Pb$_2$CdTe$_3$ (space group Immm), neutral cadmium monovacancy, simulation box of 30 atoms by hybrid DFT (HSE06) -> computed largest energy gap near the Fermi level 0.297 eV, computed E$_{LUMO}$ − E$_{HOMO}$ 0.000 eV
SbSeCl, substitutional sulfur impurity at the chlorine site in a sheet, sublattice concentration 1/12 by DFT-PBEsol (remark: doubtful) -> vacuum work function 5.66 eV
Ti$_2$Ta$_2$Ru$_3$Cu (space group R3m), neutral tantalum-on-ruthenium antisite (site 2 of 3), simulation box of 32 atoms by EV93 -> electronic density of states near the Fermi level (within about 0.4 eV) 0.595 states/eV per atom
Al5P3Sb2 (space group Imm2) by DFT (r2SCAN) -> computed energy band gap 0.58 eV
MnRhIrSi (space group F$\bar{4}$3m) by DFT-PBEsol -> net magnetic moment μ 1.20 μ_B/atom
Ti$_2$TaC$_2$N (space group P$\bar{3}$m1), neutral tantalum monovacancy, 24-atom host supercell, chemical potentials taken from the elemental phases by SevenNet-0 (machine-learned potential) -> E$_f$ 4.23 eV
Ta$_4$WC$_5$, (100) thin film, ~14 Å thick ({211} of the parent cubic lattice), outermost Ta replaced by Nb by hybrid DFT (HSE06) -> electronic density of states near the Fermi level (within about 0.2 eV) 0.370 states/eV per atom
cadmium monosulfide (space group R3m) by hybrid DFT (HSE06) -> computed energy band gap 2.15 eV; vs lab value: CdS (phase not stated): band gap = 2.42 eV (direct, bulk)
YNbN$_2$(11$\bar{2}$0) surface (space group P6$_3$/mmc), film 4.7 angstroms in thickness by hybrid DFT (HSE06) -> vacuum work function 3.14 eV
Mo$_2$PtPd$_6$ (space group C2/m) by TM (remark: doubtful: it includes the strain energy of another functional's geometry) -> formation enthalpy -0.10 eV per atom
Pd2Ag7 (space group P-31m), (10-10) surface, 4.3 Å film by r²SCAN+SOC (remark: doubtful) -> electronic density of states near the Fermi level (within about 0.2 eV) 0.268 states/eV per atom
Cs2Ag2HfSe4 (space group C222), neutral Hf vacancy, 36-atom cell by DFT-PBEsol -> total magnetization of the cell 1.932 Bohr magnetons, maximum local spin moment 0.257 Bohr magnetons
RhCoAl$_2$ (space group Fm$\bar{3}$m) by WC (remark: doubtful: it includes the strain energy of another functional's geometry) -> formation enthalpy -0.82 eV per atom
Ca2Ag2Al3 (space group C2/m), Zn substituting for Ag, 1 in 12 by MS1 -> electronic density of states near the Fermi level (within about 0.4 eV) 0.449 states/eV per atom
Sc$_2$CuNi$_5$Ge (space group Cm) by DFT (LDA) (remark: doubtful: it includes the strain energy of another functional's geometry) -> mixing enthalpy with respect to C2/m Sc$_2$Ni$_6$Ge and C2/m Sc$_2$Cu$_6$Ge 9.289 meV/atom
SrLa$_2$Mg$_3$Pd$_6$Hg$_3$ (space group F222) by AM05 (remark: doubtful: it includes the strain energy of another functional's geometry) -> formation enthalpy -0.56 eV per atom
TaNbNi8Al2 (space group P-4m2) by DFT (LDA) (remark: doubtful: it includes the strain energy of another functional's geometry) -> mixing enthalpy with respect to F$\bar{4}$3m NbNi$_4$Al and F$\bar{4}$3m TaNi$_4$Al -0.466 meV/atom
BaV$_2$F$_{12}$ (space group P1) by vdW-DF (remark: doubtful: it includes the strain energy of another functional's geometry) -> formation enthalpy -3.21 eV per atom
CdCl2-type cadmium dibromide (space group R$\bar{3}$m) by r²SCAN+D3(BJ) -> atomic volume 28.9 Å³/atom
IrCuO$_4$ (space group I4$_1$md), neutral copper-on-iridium antisite, 24-atom host supercell, chemical potentials taken from the elemental phases by hybrid DFT (HSE06) (remark: doubtful: it includes the strain energy of another functional's geometry) -> E$_f$ 4.41 eV
ZrPt$_2$Si$_2$(100) surface (space group P4/nmm), film 5.8 angstroms in thickness by DFT-PBEsol -> surface energy per unit area 1.97 J m⁻²
Cr$_5$MnSi$_2$ (space group P$\bar{4}$m2) by rSCAN -> electronic density of states near the Fermi level (within about 0.4 eV) 0.733 states/eV per atom
Ba$_5$GaSi$_2$ (space group Fmmm), substitutional lanthanum impurity at the barium site (13-fold site), sublattice concentration 1/20 by r²SCAN+SOC (remark: doubtful: it includes the strain energy of another functional's geometry) -> substitutional energy -0.23 eV
TiTa$_3$W$_2$N$_6$ (space group P3m1), neutral tungsten monovacancy (site 1 of 2), 48-atom host supercell, chemical potentials taken from the elemental phases by N12 (remark: doubtful: it includes the strain energy of another functional's geometry) -> E$_f$ -1.22 eV